Calculated properties

According to AM05, In2TaVO8 [Amm2] (remark: doubtful: it includes the strain energy of another functional's geometry) has an energy of mixing ΔE_mix (reference states: InVO4 and InTaO4, both in space group Cmcm) of 7.760 meV atom⁻¹.